Simulation summary

compound  space group  case  method  remark  result
Ag2GeHgTe4  I-42m, tetragonal  +1.5% isotropic strain within the (100) plane  r2SCAN  -  lowest optical phonon at the zone centre (negative if imaginary) 22.30 cm⁻¹
NaBeAs  P-6m2  -  PBEsol  -  elastic constant C13 4.29 GPa; elastic constant C33 63.78 GPa; elastic constant C44 10.45 GPa; Poisson's ratio (Hill average) 0.240
NiRuW2  P4/mmm, tetragonal  -  PET-OMat-S (machine-learned potential)  without LO-TO splitting  highest zone-center phonon frequency 230 cm⁻¹
Lu2BiAsO8  C2  +1.2% biaxial strain in the (001) plane  r2SCAN+rVV10  doubtful: the cells may differ in a second way, such as a distortion that only some of them made, so their differences needn't come from the stated change  energy relative to the unstrained cell 1.150 meV/atom; mean in-plane stress, positive in tension 1.611 GPa